First-principles data

[HSE06] V_O near the Al₂O₃/GaN(0001) interface, 2.7 Å into the amorphous Al2O3 from interface 1, the Ga face, (0001), of GaN against Al2O3 (remark: one site in one model; one charge is only metastable; includes a wider rearrangement of the stack; the carrier is trapped on other atoms nearby; a lower structure may be missing; this method missed its lab check): thermodynamic charge-state transition energy (+2/+1) from the valence band top of GaN = 4.01 eV
[HISS] V_O near the Al₂SiO₅/GaN(0001) interface, 4.8 Å into the amorphous Al2SiO5 from interface 2, the N face, (000-1), of GaN against Al2SiO5, at a site bonded to 3 Al (remark: one site in one model; one charge is only metastable; includes a wider rearrangement of the stack; not converged with the cell's size; a lower structure may be missing; the same calculation in HSE06 missed its lab check): thermodynamic charge-state transition energy (+2/+1) from the valence band top of GaN = 5.41 eV, thermodynamic charge-state transition energy (+2/0) from the valence band top of GaN = 4.45 eV
[HSE06] Si dangling bond (backed by three N) with the Si replaced by Sb, near the interface of Si₃N₄ on the polar faces of GaN, 1.0 Å into the amorphous Si3N4 from interface 2, the N face, (000-1), of GaN against Si3N4 (remark: one site in one model; one charge is only metastable; this method missed its lab check): thermodynamic charge-state transition energy (0/-1) from the valence band top of GaN = 4.22 eV
[HSE06] near-interface Ga vacancy, SiO₂ on the polar faces of GaN, 3.9 Å into the GaN from interface 2, the N face, (000-1), of GaN against SiO2, at a site bonded to 4 N (remark: one site in one model; a metastable level; the defect moves or rebonds away from this site; not converged with the cell's size; an unsure charge correction; this method missed its lab check): thermodynamic charge-state transition energy (+3/+2) from the valence band top of GaN = 1.20 eV, EC − Et (+3/+2, GaN) = 2.01 eV, ε(+3/+2) − E_VBM, a-SiO₂ = 2.27 eV, Ec − E(+3/+2), amorphous SiO₂ = 5.20 eV
[HISS] V_Ga near the interface of pseudomorphic Al₀.₅Ga₀.₅N on GaN(0001), 3.6 Å into the GaN from interface 1, the Ga face, (0001), of GaN against Al0.5Ga0.5N, at a site bonded to 4 N (remark: one site in one model; the defect moves or rebonds away from this site; the same calculation in HSE06 missed its lab check): thermodynamic charge-state transition energy (+3/0) from the valence band top of GaN = 1.00 eV